Simulation summary

SbTeI [Pnma] by r2SCAN+D4 → density 5.76 g/cm³, energy above competing phases -24 meV/atom; vs observed: density = 5.96 g/cm³ (298 K, X-ray)